Compound; Case; Method; Remark; Reaction energy of the conversion [eV]
clean m-ZrO2(-111); reaction Zr* + 2 AlCl3(g) → [2 Al in Zr's place, with 2 Cl adsorbed]* + ZrCl4(g) at a top Zr atom (originally bonded to 6 O), surface area of 1.33 nm² per cell; r²SCAN+rVV10; not checked against measurements; -3.34
bare wurtzite ZnO(10-10); reaction Zn* + GaCl3(g) → [1 Ga in Zn's place, with 1 Cl adsorbed]* + ZnCl2(g) at a top Zn atom (originally bonded to 3 O), 1.34 nm² cell; rev-vdW-DF2//r²SCAN+rVV10; not checked against measurements; -1.27
bare bixbyite In2O3(111); reaction In* + ZrCl4(g) → [1 Zr in In's place, with 1 Cl adsorbed]* + InCl3(g) at a top In atom (originally bonded to 5 O), 1.78 nm² cell; ωB97M-V//r²SCAN+rVV10; not checked against measurements; -2.39
adsorbate-free anatase TiO2(101); reaction Ti* + SiCl4(g) → [1 Si in Ti's place]* + TiCl4(g) at a top Ti atom (originally bonded to 5 O), surface area of 1.55 nm² per cell; r²SCAN+rVV10; not checked against measurements; 0.00
clean SnO2(110) (rutile); reaction Sn* + 2 AlCl3(g) → [2 Al in Sn's place, with 2 Cl adsorbed]* + SnCl4(g) at a top Sn atom (originally bonded to 5 O), surface area of 1.29 nm² per cell; RPBE//r²SCAN+rVV10; "not checked against measurements; sensitive to the slab's thickness; the new atom lies far from the old one's site"; -3.33
bare bixbyite Y2O3(111); reaction Y* + Al(CH3)3(g) → [1 Al in Y's place]* + Y(CH3)3(g) at a top Y atom (originally bonded to 5 O), 1.94 nm² cell; rev-vdW-DF2//r²SCAN+rVV10; not checked against measurements; 3.45
clean m-HfO2(-111); reaction Hf* + NbF5(g) → [1 Nb in Hf's place, with 1 F adsorbed]* + HfF4(g) at a top Hf atom (originally bonded to 6 O), surface area of 1.31 nm² per cell; RPBE//r²SCAN+rVV10; not checked against measurements; -0.60
bare h-La2O3(0001) slab; reaction La* + TiCl4(g) → [1 Ti in La's place, with 1 Cl adsorbed]* + LaCl3(g) at a top La atom (originally bonded to 6 O), surface area of 1.20 nm² per cell; rev-vdW-DF2//r²SCAN+rVV10; not checked against measurements; -0.38
(100)-oriented MgO with a clean surface; reaction Mg* + HfCl4(g) → [1 Hf in Mg's place, with 2 Cl adsorbed]* + MgCl2(g) at a top Mg atom (originally bonded to 5 O), surface area of 1.41 nm² per cell; rev-vdW-DF2//r²SCAN+rVV10; not checked against measurements; -0.91
amorphous Al2O3 at zero adsorbate coverage; reaction Al* + MoF6(g) → [1 Mo in Al's place, with 3 F adsorbed]* + AlF3(g) at a top Al atom (originally bonded to 3 O), surface area of 1.11 nm² per cell; r²SCAN+rVV10; "not checked against measurements; one patch of a glass that a learned potential made"; -3.58
clean β-Ga2O3(010); reaction Ga* + SiCl4(g) → [1 Si in Ga's place, with 1 Cl adsorbed]* + GaCl3(g) at a top Ga atom (originally bonded to 3 O), surface area of 1.37 nm² per cell; RPBE//r²SCAN+rVV10; "not checked against measurements; the surface is metastable, as it has a lower form"; -2.72
(111)-oriented CuO with a clean surface; reaction Cu* + AlCl3(g) → [1 Al in Cu's place, with 1 Cl adsorbed]* + CuCl2(g) at a top Cu atom (originally bonded to 3 O), surface area of 1.39 nm² per cell; HSE06-D3(BJ)//r²SCAN+rVV10; "not checked against measurements; a lower magnetic state may exist; r2SCAN+rVV10 distorts this crystal's cell"; -1.39